Simulation summary

Task: estimate the DFT-r2SCAN result for TlCe (space group Cmcm).
Answer: volume 32.2 Å3/atom

Q: What does DFT-PBE give for Ga6MnSc2 (space group Fm-3m)?
A: The ΔE_f is -0.39 eV/atom.

Task: estimate the r2SCAN+U result for LiCu3Fe4O12 (space group Im-3).
Answer: density ρ 5.27 g/cc, energy relative to the most stable decomposition products 83 meV/atom and Fermi-level density of states 0.16 per eV per atom

Task: estimate the DFT-r2SCAN result for RbFeBr3 (space group I4/mmm).
Answer: volume 40.3 Å3/atom